Calculated properties

r²SCAN + dilute-defect thermodynamics run on tungsten disilicide (WSi2) (space group #139), 0.2 at.% W-rich (remark: this method missed its lab check on diffusion in compounds; a lower path may exist; may not be converged with the cell's size) finished: E_a = E_f + E_m for diffusion along [001] mediated by Si antisite-vacancy pairs at 300 °C, effective value = 19.37 eV, apparent activation energy for diffusion parallel to c by the W interstitial mechanism at 300 °C, formation and migration energies combined = 10.14 eV